Simulation summary

At the r2SCAN+SOC level, the (10-10) surface of TiPo (space group P6_3/mmc) (film 9.7 angstroms in thickness) (remark: doubtful: it includes the strain energy of another functional's geometry) shows a γ_surf of 0.46 J/m2.
At the MACE-MPA-0 (machine-learned potential) level, the (001) surface of sodium erbium chloride (NaErCl4) (space group P2/c) (film 10.2 angstroms in thickness) shows a γ_surf of 0.28 J/m2.
At the HSE12 level, the (110) surface of Nb3Ir4Zn (space group P4/mmm) (10.1 Å film) (remark: doubtful: it includes the strain energy of another functional's geometry) shows a γ_surf of 2.82 J/m2.
At the PBEsol level, the (001) surface of Sc2Zr3Ni2 (space group C2/m) (15.0 Å film) shows a γ_surf of 1.96 J/m2.
At the r2SCAN level, the (110) surface of Rh4Al (space group I4/m) (16.9 Å film) shows a γ_surf of 2.63 J/m2.
At the HSE06 level, the (110) surface of BaPt2Sb2 (space group C2/m) (9.5 Å film) (remark: doubtful: it includes the strain energy of another functional's geometry) shows a γ_surf of 0.61 J/m2.
According to PBEsol, the (100) surface of V4Ru4Ir5 intermetallic (space group I4/m) (film 9.7 angstroms in thickness) has a γ_surf of 3.50 J/m2.
According to PET-MAD-S 1.6+D3(BJ) (machine-learned potential), the (010) surface of ScAgF4 (space group P21/c) (5.2 Å film) has a γ_surf of 0.41 J/m2.
According to MS-PBEl, the (001) surface of UPO4Cl (space group Cmcm) (film 3.5 angstroms in thickness) (remark: doubtful: it includes the strain energy of another functional's geometry) has a γ_surf of 0.52 J/m2.
At the HSE06 level, the (101) surface of niobium silicide (Nb3Si2) (space group P4/mbm) (film 7.7 angstroms in thickness) (remark: doubtful: it includes the strain energy of another functional's geometry) shows a γ_surf of 2.72 J/m2.
According to PBEsol, the (100) surface of V4W5 intermetallic (space group I4/mmm) (film 9.2 angstroms in thickness) has a γ_surf of 3.75 J/m2.
At the PBEsol level, the (010) surface of Ga2In3As3Sb2 (space group Imm2) (film 8.7 angstroms in thickness) shows a γ_surf of 0.50 J/m2.
At the PBEsol level, the (110) surface of MgAg2Cu intermetallic (space group Fm-3m) (film 6.7 angstroms in thickness) shows a γ_surf of 1.10 J/m2.
According to PBEsol, the (010) surface of yttrium scandium phosphide (YSc5P6) (space group C2/m) (film 5.6 angstroms in thickness) has a γ_surf of 1.80 J/m2.
According to optPBE-vdW, the (100) surface of UBN (space group Cmcm) (3.5 Å film) (remark: doubtful: it includes the strain energy of another functional's geometry) has a γ_surf of 2.59 J/m2.
At the r2SCAN level, the (001) surface of MgZr3 intermetallic (space group Pmmn) (film 11.0 angstroms in thickness) shows a γ_surf of 1.42 J/m2.
According to HSE06, the (10-10) surface of CaCu2Si (space group P63/mmc) (7.0 Å film) (remark: doubtful: it includes the strain energy of another functional's geometry) has a γ_surf of 1.24 J/m2.
At the r2SCAN level, the (110) surface of Ba5AuAg4 (space group P4/mmm) (5.6 Å film) shows a γ_surf of 0.42 J/m2.
According to MS-PBEl, the (010) surface of Ca2PtAu intermetallic (space group Amm2) (film 3.9 angstroms in thickness) (remark: doubtful: it includes the strain energy of another functional's geometry) has a γ_surf of 0.80 J/m2.
According to HSE06, the (110) surface of BaRu2O8 (space group C2/m) (14.1 Å film) (remark: doubtful: it includes the strain energy of another functional's geometry) has a γ_surf of 0.00 J/m2.
According to r2SCAN, the (110) surface of yttrium lutetium sulfide (YLuS3) (space group Cmcm) (film 3.6 angstroms in thickness) has a γ_surf of 0.95 J/m2.
At the EAM (force field) level, the (110) surface of NiAu3 intermetallic (space group P4/mmm) (film 6.1 angstroms in thickness) shows a γ_surf of 1.14 J/m2.
At the HISS level, the (11-20) surface of CaCdPH (space group P63mc) (10.5 Å film) (remark: doubtful: it includes the strain energy of another functional's geometry) shows a γ_surf of 0.75 J/m2.
At the r2SCAN level, the (110) surface of TiFeIrGa (space group F-43m) (8.4 Å film) (remark: doubtful) shows a γ_surf of 2.14 J/m2.
According to r2SCAN, the (001) surface of Pt2Au3Ag2 intermetallic (space group C2/m) (film 17.0 angstroms in thickness) has a γ_surf of 1.05 J/m2.
According to r2SCAN, the (110) surface of PdNiCu (space group I4mm) (5.6 Å film) has a γ_surf of 1.81 J/m2.
At the PET-OMat-S (machine-learned potential) level, the (100) surface of hafnium copper germanide (Hf2CuGe) (space group P2_1/m) (film 9.9 angstroms in thickness) shows a γ_surf of 1.59 J/m2.
At the MACE-MPA-0 (machine-learned potential) level, the (110) surface of lanthanum silver oxide (La3AgO6) (space group P2/m) (film 12.7 angstroms in thickness) shows a γ_surf of 0.59 J/m2.
According to PBEsol+SOC, the (10-10) surface of Sc2Fe3Al (space group P63/mmc) (4.3 Å film) has a γ_surf of 1.98 J/m2.
According to mBEEF, the (0001) surface of Nb3W4 intermetallic (space group R-3m) (film 12.9 angstroms in thickness) (remark: doubtful: it includes the strain energy of another functional's geometry) has a γ_surf of 3.03 J/m2.
At the PET-OMAD-S (machine-learned potential) level, the (0001) surface of TiMo4 intermetallic (space group R-3m) (film 4.5 angstroms in thickness) shows a γ_surf of 3.06 J/m2.
At the r2SCAN level, the (010) surface of GaInBP3 (space group Cm) (film 5.5 angstroms in thickness) shows a γ_surf of 0.82 J/m2.